First-principles data

We ran HSE06 ΔSCF on r²SCAN+rVV10 geometries on a C atom (bonded to H and 2 C; C-C 1.38 to 1.45 Å) of intact adsorbed Pt(MeCp)Me3 on a-InGaZnO4 (6.9 OH/nm²) (adsorbate coverage of 0.86 per nm²) (remark: its lab check passed, but had no case like this; one small patch, and a learned potential made the glass; the surface is metastable, as it has a lower form; partly dissociated, with a bond stretched by over 18%; a bond of the surface opens) and found that its C 1s binding energy (referenced to the vacuum level of the adsorbate-free surface, calibrated to one measured line) is 288.72 eV.
We ran r²SCAN ΔSCF on r²SCAN+rVV10 geometries on a C atom (bonded to 2 C and 2 Co) of intact adsorbed dicobalt hexacarbonyl tert-butylacetylene on bare monoclinic HfO2(-111) (coverage 0.76 per nm²) (remark: its lab check passed, but had no case like this; at best metastable, as a reacted form is lower; less sure, as electrons probably drifted into a level that the hole pulls down) and found that its C 1s binding energy (referenced to the vacuum level of the adsorbate-free surface, calibrated to one measured line) is 289.16 eV.
When a C atom (in C2H3O2; bonded to 3 H and C) of the adsorbed product of the step OH* + AcOH → OAc* + H2O on (0001) face of wurtzite-structure ZnO after hydroxylation, carrying 5.6 OH bridges per nm² (adsorbate coverage of 0.92 per nm²) is calculated with PBEsol ΔSCF on r²SCAN+rVV10 geometries (remark: the slab has an unscreened polarization field; the slab's own field lowers the top's lines by roughly 0.2 eV against the substrate's; the product may have lower forms), the C 1s binding energy (referenced to the vacuum level of the adsorbate-free surface, calibrated to one measured line) is 288.76 eV.
We ran PBEsol ΔSCF on r²SCAN+rVV10 geometries on a C atom (bonded to 3 H and N; one of 2 alike) of intact adsorbed SiMe3(NMe2) on clean Si0.5Ge0.5(100)-p(2×2) with buckled dimers (adsorbate coverage of 0.82 per nm²) (remark: its lab check passed, but had no case like this; one random arrangement of the alloy) and found that its C 1s binding energy (referenced to the vacuum level of the adsorbate-free surface, calibrated to one measured line) is 290.92 eV.
We ran r²SCAN ΔSCF on r²SCAN+rVV10 geometries on a C atom (in C3H9O4Si; bonded to 3 H and Si) of the adsorbed product of the step O-SiMe2(OMe)* + O3 → O-SiMe(OMe)(OOOMe)* (earlier: SiMe2(OMe)2 binds at O-H and loses OMe as MeOH) on (101) surface of α-cristobalite SiO2 with a single-silanol density of 4.9 nm⁻² (adsorbate coverage of 0.61 per nm²) (remark: its lab check passed, but had no case like this; the product may have lower forms) and found that its C 1s binding energy (referenced to the vacuum level of the adsorbate-free surface, calibrated to one measured line) is 290.30 eV.
We ran LAK ΔSCF on r²SCAN geometries on an added C atom (bonded to 5 Ti at 2.04 to 2.16 Å; in the electrode's outer plane) at C on N's site (in the electrode's outer plane) in a stack of monoclinic HfO2(010) between TiN(001) electrodes (remark: atoms' shifts narrowly missed their lab check; one small model of the interface; the stack has a lower, rebuilt form; the oxide's binding energies are probably too high) and found that its C 1s CEBE (zero at EF, scale calibrated to one measured line) is 281.83 eV.
We ran PBEsol ΔSCF on r²SCAN+rVV10 geometries on a C atom (in C10H9Ru; bonded to H, 2 C and Ru; one of 9 alike) of the adsorbed product of the step RuCp2 → C10H9Ru* + H* (RuCp2 dissociates at a C-H bond of a ring) on Pt(111) surface with a 1/4 ML (2×2) oxygen overlayer in fcc hollow sites (adsorbate coverage of 0.94 per nm²) (remark: its lab check passed, but had no case like this; the program warned about the relaxation's electronic state; the product may have lower forms) and found that its binding energy of the C 1s photoemission line (zero at the Fermi level, calibrated using one measured line) is 284.95 eV.
When a C atom (in C5H2F6O2; bonded to O and 2 C, and to O of the surface) of reacted hexafluoroacetylacetone (enol) (turned into C5H3F6O3 (with OH from the slab, on Ge)) on Ge(100)-2×1 surface saturated with H–Ge–Ge–OH dimers, all oriented the same way within a row (adsorbate coverage of 0.78 per nm²) is calculated with PBEsol ΔSCF on r²SCAN+rVV10 geometries (remark: its lab check passed, but had no case like this; other products may be lower), the C 1s binding energy (referenced to the vacuum level of the adsorbate-free surface, calibrated to one measured line) is 293.03 eV.
We ran PBEsol ΔSCF on r²SCAN+rVV10 geometries on a C atom (bonded to H and 2 C, and to W of the surface; C-C 1.49 to 1.50 Å, C-surface W 2.36 Å) of intact adsorbed RuCp2 on bare W(110) (coverage 0.88 per nm²) (remark: its lab check passed, but had no case like this; partly dissociated, with a bond stretched by over 18%) and found that its binding energy of the C 1s photoemission line (zero at the Fermi level, calibrated using one measured line) is 284.43 eV.
We ran r²SCAN ΔSCF on r²SCAN+rVV10 geometries on a C atom (bonded to 2 H, O and C; one of 4 alike) of intact adsorbed Si(OEt)4 on amorphous Al2O3 with 7.2 OH per nm² (coverage 0.45 per nm²) (remark: its lab check passed, but had no case like this; one small patch, and a learned potential made the glass; the surface is metastable, as it has a lower form) and found that its C 1s binding energy (referenced to the vacuum level of the adsorbate-free surface, calibrated to one measured line) is 292.09 eV.
We ran HSE06 ΔSCF on r²SCAN+rVV10 geometries on a C atom (in a molecule with no bond to the surface; bonded to H, 2 C and Ru; one of 8 alike) of intact adsorbed Ru(EtCp)2 on amorphous Si3N4 with NH2 and NH surface densities of 4.3 and 4.3 nm⁻², respectively (adsorbate coverage of 0.86 per nm²) (remark: its lab check passed, but had no case like this; one small patch, and a learned potential made the glass; the surface is metastable, as it has a lower form) and found that its C 1s binding energy (referenced to the vacuum level of the adsorbate-free surface, calibrated to one measured line) is 289.00 eV.
We ran r²SCAN ΔSCF on r²SCAN+rVV10 geometries on a C atom (bonded to 2 H, C and Zn, and to Ta of the surface; one of 2 alike) of intact adsorbed ZnEt2 on clean c-TaN(100) with a distorted structure (adsorbate coverage of 0.65 per nm²) (remark: its lab check passed, but had no case like this; the thin slab distorts; the surface is metastable, as it has a lower form; the slab is probably too thin, so it may be 0.4 eV off) and found that its binding energy of the C 1s photoemission line (zero at the Fermi level, calibrated using one measured line) is 284.76 eV.
We ran r²SCAN ΔSCF on r²SCAN+rVV10 geometries on a C atom (in C2H6N; bonded to 3 H and N; one of 2 alike) of the adsorbed product of the step Sn(NMe2)4 → Sn(NMe2)3* + NMe2* on pristine TiN (100) facet (adsorbate coverage of 0.86 per nm²) (remark: its lab check passed, but had no case like this; the product may have lower forms; the hole is probably overscreened in this small cell) and found that its binding energy of the C 1s photoemission line (zero at the Fermi level, calibrated using one measured line) is 286.20 eV.
When a C atom (bonded to H, 2 C and Ru, and to Mo of the surface; C-C 1.43 to 1.50 Å, C-Ru 2.25 Å, C-surface Mo 2.55 Å) of intact adsorbed (benzene)(1,3-cyclohexadiene)ruthenium on bare Mo(110) (coverage 0.89 per nm²) is calculated with RPBE ΔSCF on r²SCAN+rVV10 geometries (remark: its lab check passed, but had no case like this; partly dissociated, with a bond stretched by over 18%), the binding energy of the C 1s photoemission line (zero at the Fermi level, calibrated using one measured line) is 284.41 eV.
When a C atom (in C11H19O2; bonded to 3 H and C; one of 6 alike) of reacted 2,2,6,6-tetramethyl-3,5-heptanedione (enol) (split into C11H19O2 (on Cu) and H (on O)) on pristine Cu2O (111) facet (adsorbate coverage of 0.81 per nm²) is calculated with r²SCAN ΔSCF on r²SCAN+rVV10 geometries (remark: its lab check passed, but had no case like this; another termination may be more stable; the surface is metastable, as it has a lower form; includes a rearrangement of the slab; other products may be lower), the C 1s binding energy (referenced to the vacuum level of the adsorbate-free surface, calibrated to one measured line) is 289.72 eV.
When a C atom (bonded to H, N and 2 C; one of 2 alike) of intact adsorbed SiH3(NiPr2) on bare anatase TiO2(101) (coverage 0.86 per nm²) is calculated with r²SCAN ΔSCF on r²SCAN+rVV10 geometries (remark: its lab check passed, but had no case like this), the C 1s binding energy (referenced to the vacuum level of the adsorbate-free surface, calibrated to one measured line) is 291.09 eV.
When a C atom (bonded to H, 2 C and Hf; C-C 1.46 Å, C-Hf 2.42 Å) of intact adsorbed HfCp2Cl2 on OH-terminated m-ZrO2(-111) (4.5 bridging OH nm⁻²) (adsorbate coverage of 0.75 per nm²) is calculated with HSE06 ΔSCF on r²SCAN+rVV10 geometries (remark: its lab check passed, but had no case like this; partly dissociated, with a bond stretched by over 18%; at best metastable, as a reacted form is lower; a bond of the surface opens), the C 1s binding energy (referenced to the vacuum level of the adsorbate-free surface, calibrated to one measured line) is 288.16 eV.
We ran RPBE ΔSCF on r²SCAN+rVV10 geometries on a C atom (bonded to H and 2 C; one of 4 alike) of intact adsorbed HfCp(NMe2)3 on Si-terminated bare CoSi2(111) surface (outermost trilayer Si-Co-Si) (adsorbate coverage of 0.91 per nm²) (remark: its lab check passed, but had no case like this; partly dissociated, with a bond stretched by over 18%; the hole is probably overscreened in this small cell; a charge-transfer final state, so the main line may lie higher) and found that its binding energy of the C 1s photoemission line (zero at the Fermi level, calibrated using one measured line) is 284.01 eV.
When a C atom (bonded to 2 H, N and C) of intact adsorbed BuNH2 on bare (0001)-oriented cobalt surface (adsorbate coverage of 1.19 per nm²) is calculated with RPBE ΔSCF on r²SCAN+rVV10 geometries (remark: its lab check passed, but had no case like this; the hole is probably overscreened in this small cell), the binding energy of the C 1s photoemission line (zero at the Fermi level, calibrated using one measured line) is 285.97 eV.
We ran PBEsol ΔSCF on r²SCAN+rVV10 geometries on a C atom (bonded to H, 2 C and Co; C-C 1.50 to 1.51 Å, C-Co 2.02 Å) of intact adsorbed CoCp2 on bare (111)-oriented iridium surface (adsorbate coverage of 0.98 per nm²) (remark: its lab check passed, but had no case like this; partly dissociated, with a bond stretched by over 18%; may be in another magnetic state) and found that its binding energy of the C 1s photoemission line (zero at the Fermi level, calibrated using one measured line) is 283.56 eV.
When a C atom (in C5H16NSi, which has no bond to the surface; bonded to 3 H and Si; C-Si 1.87 Å) of reacted SiMe3(NMe2) (turned into C5H16NSi (with H from the slab, with no bond to the surface)) on GaN(0001) with 0.75 ML OH and 0.25 ML H2O together capping every top Ga atom (adsorbate coverage of 0.95 per nm²) is calculated with r²SCAN ΔSCF on r²SCAN+rVV10 geometries (remark: its lab check passed, but had no case like this; the slab has an unscreened polarization field; the surface is metastable, as it has a lower form; the slab's own field lowers the top's lines by roughly 0.2 eV against the substrate's; other products may be lower), the C 1s binding energy (referenced to the vacuum level of the adsorbate-free surface, calibrated to one measured line) is 290.75 eV.
When a C atom (bonded to 3 H and C; C-C 1.51 Å) of intact adsorbed iPrOH on In2O3(111) (bixbyite, clean surface) (adsorbate coverage of 0.56 per nm²) is calculated with HSE06 ΔSCF on r²SCAN+rVV10 geometries, the C 1s binding energy (referenced to the vacuum level of the adsorbate-free surface, calibrated to one measured line) is 290.46 eV.
We ran r²SCAN ΔSCF on r²SCAN+rVV10 geometries on a C atom (bonded to 3 H and C) of intact adsorbed Pt(MeCp)Me3 on bare GaAs(110) (coverage 0.74 per nm²) (remark: its lab check passed, but had no case like this; partly dissociated, with a bond stretched by over 18%) and found that its C 1s binding energy (referenced to the vacuum level of the adsorbate-free surface, calibrated to one measured line) is 289.94 eV.
When a C atom (in C6H6N; bonded to H and 2 C; one of 5 alike) of the adsorbed product of the step OH* + aniline → NHPh* + H2O on hydroxylated hexagonal La2O3(0001) with a surface OH concentration of 10.0 × 10¹⁴ cm⁻² (adsorbate coverage of 0.83 per nm²) is calculated with r²SCAN ΔSCF on r²SCAN+rVV10 geometries (remark: its lab check passed, but had no case like this; one of several forms of this termination; the surface is metastable, as it has a lower form; the product may have lower forms; a little less sure, as it converged slowly), the C 1s binding energy (referenced to the vacuum level of the adsorbate-free surface, calibrated to one measured line) is 287.93 eV.